First-principles data

Compound  Space group  Case  Theory  Result
TiIn2  Cmmm  (100) surface, 8.5 Å film  r2SCAN  work function 4.3 eV
stannite Cu2ZnGeS4  I-42m  Co substituting for Cu, 1 in 10  HSE06  calculated gap between filled and empty levels 0.928 eV; net spin moment of the cell 2 μB; largest spin moment on one atom 1.889 μB
intermetallic NbCo4Al  No. 216  substitutional cadmium impurity at the aluminum site (Cd_Al), 1 in 4  HSE06  substitution energy 0.9 eV
intermetallic Ru2IrRhCo  No. 15  -  PBEsol  formation energy 0.1 eV per atom